First-principles data

When a pair of nitrogen interstitials in molybdenum (Im-3m, cubic) (108-site supercell) is calculated with r2SCAN (remark: not checked against measurements; the interaction reaches far, so further shells and periodic images may matter), the binding energy (of the most stable configuration found, positive if they attract) is 0.341 eV. We ran r2SCAN on the Mn_Ir + H_i defect complex in iridium (Fm-3m, cubic) (108-site supercell, 4.30 Å apart, sharing 1 host neighbour, H beside 6 Ir) (remark: not checked against measurements) and found that its binding energy (positive if they attract) is 0.018 eV. When one Br atom on unsupported pristine monolayer MoS2 in the 1H phase is calculated with r2SCAN+rVV10 (remark: barely checked against measurements), the binding energy (at its deepest site, against the free atom, positive if bound) is 0.71 eV and the energy relative to ½ Br2 (at its deepest site) is 0.44 eV. When one cesium atom on an unsupported 1H-WS2 monolayer with two neighbouring sulfur vacancies on the upper side is calculated with HSE06+rVV10 on r2SCAN+rVV10 geometries (remark: the same calculation in r2SCAN+rVV10 missed its lab check), the binding energy (at its deepest site, against the free atom, positive if bound) is 2.98 eV, the energy relative to the free atom (at the transition state for passing through) is 9.90 eV, the energy relative to an adatom on the pristine sheet (at its deepest site) is -1.34 eV and the energy relative to an adatom on the pristine sheet (at the transition state for passing through) is 11.54 eV. When the Cu_Ru + C_i defect complex in elemental ruthenium (P6_3/mmc, hexagonal) (96-site supercell, 1.96 Å apart, sharing 4 host neighbours, C beside 5 Ru) is calculated with PBEsol on rescaled r2SCAN geometries (remark: not checked against measurements), the binding energy (positive if they attract) is 0.186 eV. We ran r2SCAN+rVV10 on Mg/1H-MoTe2 free-standing monolayer with one Te2 double vacancy, both Te atoms of a column removed (one Mg atom) (remark: this method missed its lab check; at its deepest site the atom has taken the place of one Mo, which it pushed off) and found that its binding energy (at its deepest site, against the free atom, positive if bound) is 1.50 eV, its energy relative to bulk Mg (at its deepest site) is 0.31 eV and its energy relative to an adatom on the pristine sheet (at its deepest site) is -1.15 eV. When one H atom on free-standing monolayer h-BN with a 21.8° tilt boundary of pentagons and heptagons, with B-B bonds (the relaxed defect's two sides differ, and one is called the upper) is calculated with rev-vdW-DF2 on r2SCAN+rVV10 geometries (remark: barely checked against measurements), the binding energy (at its deepest site, against the free atom, positive if bound) is 1.55 eV, the energy relative to ½ H2 (at its deepest site) is 0.87 eV and the energy relative to an adatom on the pristine sheet (at its deepest site) is -1.48 eV. When one Cd atom on suspended single-layer 1H-MoSe2 with a vacancy cluster of one Mo plus three nearest-neighbour Se atoms, cut from the top face is calculated with RPBE on r2SCAN+rVV10 geometries (remark: the same calculation in r2SCAN+rVV10 missed its lab check), the binding energy (at its deepest site, against the free atom, positive if bound) is 0.27 eV, the energy relative to the free atom (at the transition state for passing through) is 0.07 eV, the energy relative to an adatom on the pristine sheet (at its deepest site) is -0.43 eV and the energy relative to an adatom on the pristine sheet (at the transition state for passing through) is -0.08 eV. When the N-O pair (interstitial N and interstitial O) in RuAl (Pm-3m) (CsCl type structure, 108-site supercell, 2.42 Å apart, sharing 1 host neighbour, N beside 2 Al and 4 Ru, O beside 2 Al and 2 Ru) is calculated with r2SCAN (remark: not checked against measurements; the interaction reaches far, so further shells and periodic images may matter), the binding energy (positive if they attract) is -0.439 eV. When the substitutional Mn-F pair (both on Cu sites) in copper (Fm-3m, cubic) (108-site supercell, 2.01 Å apart, on lattice sites 2.53 Å apart, sharing 4 host neighbours) is calculated with r2SCAN (remark: this method missed its lab check on indium's pairs in Cu and Ag), the binding energy (positive if they attract) is 0.316 eV. When single Sc adatom on a free-standing pristine 1T-HfSe2 monolayer is calculated with rev-vdW-DF2 on r2SCAN+rVV10 geometries (remark: the same calculation in r2SCAN+rVV10 missed its lab check; may not be converged), the binding energy (at its deepest site, against the free atom, positive if bound) is 4.15 eV and the energy relative to the free atom (at the transition state for passing through) is -1.85 eV. When Cs/1T-ZrS2 monolayer with one upper-face S monovacancy (one Cs atom, no substrate) is calculated with RPBE on r2SCAN+rVV10 geometries (remark: the same calculation in r2SCAN+rVV10 missed its lab check; a site away from the opening is lower), the binding energy (at its deepest site, against the free atom, positive if bound) is 2.48 eV and the energy relative to an adatom on the pristine sheet (at its deepest site) is 0.18 eV. We ran RPBE on rescaled r2SCAN geometries on the substitutional In-Mn pair (both on Ag sites) in metallic silver (Fm-3m, cubic) (108-site supercell, 5.05 Å apart, on lattice sites 5.03 Å apart, sharing 2 host neighbours) (remark: the same calculation in r2SCAN missed its lab check on indium's pairs in Cu and Ag) and found that its binding energy (positive if they attract) is 0.015 eV. When one Cl atom on free-standing graphene with a divacancy whose 4 rim atoms are replaced by O is calculated with rev-vdW-DF2 on r2SCAN+rVV10 geometries (remark: barely checked against measurements), the binding energy (at its deepest site, against the free atom, positive if bound) is 1.83 eV, the energy relative to ½ Cl2 (at its deepest site) is -0.41 eV and the energy relative to an adatom on the pristine sheet (at its deepest site) is -0.76 eV. When isolated Y atom on substrate-free single-layer h-BN with a 21.8° misorientation tilt boundary of pentagons and heptagons having homonuclear N-N bonds is calculated with HSE06+rVV10 on r2SCAN+rVV10 geometries (remark: the same calculation in r2SCAN+rVV10 missed its lab check), the binding energy (at its deepest site, against the free atom, positive if bound) is 3.50 eV and the energy relative to an adatom on the pristine sheet (at its deepest site) is -2.98 eV. When the As_Si + H_i defect complex in nickel monosilicide (Pnma, orthorhombic) (MnP type structure, 96-site supercell, 2.20 Å apart, sharing 3 host neighbours, H beside 3 Ni and 1 Si) is calculated with r2SCAN (remark: not checked against measurements), the binding energy (positive if they attract) is -0.270 eV. When one H atom on free-standing graphene with a divacancy rebuilt as three pentagons and three heptagons is calculated with rev-vdW-DF2 on r2SCAN+rVV10 geometries (remark: barely checked against measurements), the binding energy (at its deepest site, against the free atom, positive if bound) is 2.65 eV, the energy relative to ½ H2 (at its deepest site) is -0.22 eV and the energy relative to an adatom on the pristine sheet (at its deepest site) is -1.70 eV. We ran RPBE on rescaled r2SCAN geometries on the Mn-O pair (Mn on Rh's site and interstitial O) in Rh (Fm-3m) (108-site supercell) (remark: not checked against measurements) and found that its binding energy (of the most stable configuration found, positive if they attract) is 0.656 eV. We ran HSE06-D3(BJ) on r2SCAN+rVV10 geometries on one bromine atom on suspended defect-free graphene (remark: barely checked against measurements; may not be converged) and found that its binding energy (at its deepest site, against the free atom, positive if bound) is 0.58 eV and its energy relative to ½ Br2 (at its deepest site) is 0.57 eV. When the H-O interstitial pair in cobalt metal (Fm-3m, cubic) (108-site supercell, 3.56 Å apart, sharing 1 host neighbour, H beside 6 Co, O beside 6 Co) is calculated with RPBE on rescaled r2SCAN geometries (remark: not checked against measurements), the binding energy (positive if they attract) is -0.030 eV. We ran RPBE on rescaled r2SCAN geometries on the Mn_Cu + N_i defect complex in copper dialuminide (I4/mcm, tetragonal) (θ phase structure, 96-site supercell, 5.69 Å apart, sharing no host neighbours, N beside 4 Al) (remark: not checked against measurements; the functionals find different magnetic states) and found that its binding energy (positive if they attract) is -0.012 eV. We ran RPBE-D3(0) on r2SCAN+rVV10 geometries on one C atom on free-standing monolayer h-BN with a vacancy cluster of one N and its three nearest neighbours (remark: barely checked against measurements) and found that its binding energy (at its deepest site, against the free atom, positive if bound) is 9.28 eV and its energy relative to an adatom on the pristine sheet (at its deepest site) is -8.25 eV. We ran rev-vdW-DF2 on r2SCAN+rVV10 geometries on one V atom on free-standing monolayer 1H-WSe2 with a vacancy of one W and all its six Se neighbours (remark: the same calculation in r2SCAN+rVV10 missed its lab check; includes a lasting relaxation of the sheet; the empty opening is metastable) and found that its binding energy (at its deepest site, against the free atom, positive if bound) is 6.80 eV, its energy relative to the free atom (at the transition state for passing through) is -5.92 eV, its energy relative to an adatom on the pristine sheet (at its deepest site) is -5.03 eV and its energy relative to an adatom on the pristine sheet (at the transition state for passing through) is -4.15 eV. When Sr/1T-ZrS2 monolayer with one upper-face S monovacancy (one Sr atom, no substrate) is calculated with RPBE on r2SCAN+rVV10 geometries (remark: the same calculation in r2SCAN+rVV10 missed its lab check), the binding energy (at its deepest site, against the free atom, positive if bound) is 3.03 eV, the energy relative to the free atom (at the transition state for passing through) is 0.52 eV, the energy relative to an adatom on the pristine sheet (at its deepest site) is 0.33 eV and the energy relative to an adatom on the pristine sheet (at the transition state for passing through) is 3.88 eV. We ran rev-vdW-DF2 on r2SCAN+rVV10 geometries on Sr/1T-PtS2 monolayer with one upper-face S monovacancy (one Sr atom, no substrate) (remark: the same calculation in r2SCAN+rVV10 missed its lab check) and found that its binding energy (at its deepest site, against the free atom, positive if bound) is 3.89 eV, its energy relative to the free atom (at the transition state for passing through) is -1.03 eV, its energy relative to an adatom on the pristine sheet (at its deepest site) is -1.39 eV and its energy relative to an adatom on the pristine sheet (at the transition state for passing through) is 1.47 eV. We ran r2SCAN+rVV10 on one Ga atom on free-standing monolayer 1H-WSe2 with two neighbouring Se vacancies in the upper face (remark: this method missed its lab check) and found that its binding energy (at its deepest site, against the free atom, positive if bound) is 2.44 eV, its energy relative to the free atom (at the transition state for passing through) is 1.00 eV, its energy relative to bulk Ga (at its deepest site) is 0.59 eV, its energy relative to bulk Ga (at the transition state for passing through) is 4.03 eV, its energy relative to an adatom on the pristine sheet (at its deepest site) is -1.52 eV and its energy relative to an adatom on the pristine sheet (at the transition state for passing through) is 1.92 eV. We ran PBEsol on rescaled r2SCAN geometries on the H-O interstitial pair in columbium (Im-3m, cubic) (108-site supercell, 2.16 Å apart, sharing 3 host neighbours, H beside 4 Nb, O beside 6 Nb) (remark: not checked against measurements) and found that its binding energy (positive if they attract) is -0.405 eV. When one Ta atom on free-standing monolayer 1H-MoS2 with one S vacancy in the top face, under 6% biaxial tensile strain is calculated with r2SCAN+rVV10 (remark: this method missed its lab check), the binding energy (at its deepest site, against the free atom, positive if bound) is 7.32 eV, the energy relative to the free atom (at the transition state for passing through) is -6.04 eV, the energy relative to bulk Ta (at its deepest site) is 0.98 eV, the energy relative to bulk Ta (at the transition state for passing through) is 2.27 eV, the energy relative to an adatom on the pristine sheet (at its deepest site) is -0.96 eV and the energy relative to an adatom on the pristine sheet (at the transition state for passing through) is 0.32 eV. We ran r2SCAN+rVV10 on single Zr atom on freestanding monolayer 1H-MoS2 with a top-and-bottom S pair both substituted by O (remark: this method missed its lab check; a lower state that displaces an atom of the sheet isn't counted) and found that its binding energy (at its deepest site, against the free atom, positive if bound) is 4.11 eV, its energy relative to bulk Zr (at its deepest site) is 1.85 eV and its energy relative to an adatom on the pristine sheet (at its deepest site) is -1.15 eV. When the Si–O complex, with Si substituting for Al and O sitting off-center in the Ni vacancy, in nickel monoaluminide (Pm-3m, cubic) (CsCl type structure, 108-site supercell, 3.79 Å apart, on lattice sites 4.75 Å apart, sharing 1 host neighbour, O beside 4 Al and 1 Ni) is calculated with RPBE on rescaled r2SCAN geometries (remark: not checked against measurements; may include binding to the vacancy beside O), the binding energy (positive if they attract) is 0.057 eV. When 1T-PtS2 monolayer, free-standing, with adjacent upper-face and lower-face S vacancies at minimum separation and one Cs atom is calculated with rev-vdW-DF2 on r2SCAN+rVV10 geometries (remark: the same calculation in r2SCAN+rVV10 missed its lab check; the empty opening is metastable), the binding energy (at its deepest site, against the free atom, positive if bound) is 3.28 eV, the energy relative to the free atom (at the transition state for passing through) is 1.59 eV, the energy relative to an adatom on the pristine sheet (at its deepest site) is -1.10 eV and the energy relative to an adatom on the pristine sheet (at the transition state for passing through) is 3.76 eV. We ran r2SCAN+rVV10 on one Li atom on free-standing pristine monolayer 1H-WSe2, at 2% biaxial tension (remark: this method missed its lab check) and found that its binding energy (at its deepest site, against the free atom, positive if bound) is 1.51 eV, its energy relative to the free atom (at the transition state for passing through) is 1.17 eV, its energy relative to bulk Li (at its deepest site) is 0.11 eV and its energy relative to bulk Li (at the transition state for passing through) is 2.79 eV.